Computed values

Q: What does PBEsol give for the (100) surface of HfMoSi [Pnma] (3.5 Å film)?
A: The work function is 3.62 eV.

Task: estimate the r2SCAN+SOC result for tetragonal Th₃Si₂(101) surface [No. 127] (7.3 Å thick layer).
Answer: work function 3.20 eV

Task: estimate the BLYP result for orthorhombic ordered NiGe₀.₅Si₀.₅(010) surface [No. 26] (16.9 Å thick layer).
Answer: work function 3.83 eV

Q: What does PBE give for a free-standing 2D crystal of ZrHfSe₂Te₂?
A: The work function is 4.88 eV.